DFT results

Paired B-on-Sc and Sc-on-B antisites in tetragonal ScB₄ [P4/mbm, no. 127] (charge: 0) was studied in r²SCAN (remark: ends as another defect, in which an exchanged atom lies far from the site that it was given), where its formation energy of a pair of neighbouring anti-site defects equals 7.17 eV.
Within r2SCAN+U, paired Nb-on-Ni and Ni-on-Nb antisites in columbite nickel niobate (charge: 0) is found to have a formation energy of a pair of neighbouring anti-site defects of 1.35 eV.
Paired O-on-P and P-on-O antisites in alpha-chromium phosphate (charge: 0) was studied in r2SCAN+U (remark: ends as another defect, in which an exchanged atom lies far from the site that it was given), where its formation energy of a pair of neighbouring anti-site defects equals 11.47 eV.